Ni3Pd5 [P4/mmm]; the RPA on a reaction (on r²SCAN's orbitals); energy to give off solid Ni by the RPA: -0.04 eV per Ni atom